HSE06 on r²SCAN geometries run on low-density amorphous InGaZnO₄ (4.75 g/cm³), Ga atom (with a share of the trapped electrons; neighbours O at 1.94, 1.97 and 1.98 Å; nearest metal Zn at 2.55 Å; 1.5 Å from the defect) at an O vacancy (charge 0; the missing O was bonded to 1 Ga and 2 Zn; nearest metals Ga at 1.5 Å, Zn at 1.7 Å, Zn at 2.8 Å, In at 3.1 Å and Ga at 3.6 Å) (remark: such values missed their lab check; a learned potential made the glass) finished: C_Q(⁷¹Ga) = -26.8 MHz, asymmetry parameter of the nuclear quadrupole interaction = 0.58
transition-state theory on rev-vdW-DF2//r²SCAN+rVV10 run on a-SiO₂ (4.1 OH/nm²), bis(ethylcyclopentadienyl)ruthenium adsorbed on a full inhibitor layer of trimethoxy(propyl)silane (bound by Si(nPr)(OMe)3 + H* → SiC5H13O2* + CH4O; 2.8 per nm²), less one molecule per cell,, 1.45 nm² cell (remark: not checked against measurements; one patch of a glass that a learned potential made; the slab has a lower form; with estimated vibrations) finished: Ea(molecular desorption, 250 °C) in the Arrhenius rate law = 0.63 eV, 150 °C rate constant for desorption as the intact molecule, as log10(k/s⁻¹) = 10.7, 250 °C rate constant for desorption as the intact molecule, as log10(k/s⁻¹) = 12.1, 350 °C rate constant for desorption as the intact molecule, as log10(k/s⁻¹) = 13.1
HSE06 on r²SCAN+rVV10 geometries run on polar orthorhombic (Pca21) ZrO2 with Al on 3.12% of the cation sites and F on 1.56% of the anion sites, stress-free, one quasi-random Zr31AlO63F cell, uniform polarization reversal through the tetragonal structure finished: theoretical Eg (at the transition state) = 5.71 eV
r²SCAN run on single Si vacancy at the Si-terminated RuSi(210) surface (CsCl type), ideal cut, lowest-energy termination (remark: not checked against measurements; this ideal face wouldn't be stable in equilibrium) finished: Vineyard hopping prefactor ν across [001] = 11 THz, magnitude of the imaginary frequency at the saddle point, across [001] = 2.4 THz
ωB97M-V//r²SCAN+rVV10 run on (100)-oriented β-ZrF₄ surface, reaction Zr(C2H5)* + F* + Zn(C2H5)2(g) → Zr(C2H5)2* + ZnF(C2H5)(g) at a top Zr atom (originally bonded to 6 F), 1.54 nm² cell (remark: not checked against measurements) finished: ligand-uptake reaction energy = 1.45 eV
r²SCAN run on bixbyite diindium trioxide in #206, complex formed by a F interstitial defect and F replacing O, charge 0 (remark: such values missed their lab check) finished: initial-state O 1s core-level binding-energy shift relative to the perfect crystal (single atom 2.6 Å from the defect center, lower value of the 2 inequivalent sites at that distance) = -0.07 eV, O 1s BE shift vs. defect-free bulk in the initial-state approximation (single atom 2.6 Å from the defect centre, higher-valued of 2 environments at this distance) = 0.17 eV, initial-state chemical shift of the oxygen 1s binding energy for one atom 2.8 Å from the centre of the defect, referenced to the perfect lattice = 0.26 eV, O 1s EB(defective) − EB(pristine), initial state only, single atom, 3rd highest value of 3 kinds of site at 3.1 Å from the defect centre = -0.37 eV, oxygen 1s initial-state chemical shift in binding energy, referenced to the perfect lattice, for the atom with the 2nd highest value among 3 distinct kinds lying 3.1 Å from the centre of the defect = 0.00 eV, initial-state O 1s ΔBE referenced to the defect-free host (1 atom, distance to defect center 3.1 Å, algebraic maximum over 3 nonequivalent sites at that distance) = 0.32 eV
HSE06 (partly with r²SCAN force constants) + T-matrix and Boltzmann transport run on indium monoarsenide, Cu interstitial defect, charge +1, no free-carrier scattering (remark: the same calculation in r2SCAN missed its lab check on dopants that give free carriers; the defect's scattering is probably a little low; rough, as an atom is too loosely held to be harmonic) finished: critical defect density nc for a 10% loss of lattice thermal conductivity (LTC) at room temperature = 1.3e+19 per cm³, critical defect density nc for a 50% loss of lattice thermal conductivity (LTC) at room temperature = 2e+20 per cm³
r²SCAN (VASP) run on cubic aluminium in #225, Hf solute atom at an Al lattice site, coherent TB on (111), (remark: this method missed its lab check; the reference site may not be converged; no larger than its uncertainty) finished: Δγ per 1% of sites (dilute random solution estimate) = 1.8 mJ/m²